Simulation summary

| Formula | Symmetry | System | Method | Remark | Relative total energy (P4/mmm phase taken as zero) [meV/atom] |
|---|---|---|---|---|---|
| L10 CoNi | P4/mmm | started as Cmmm | RPA@PBEsol | doubtful: it includes the strain energy of another functional's geometry | 0.24 |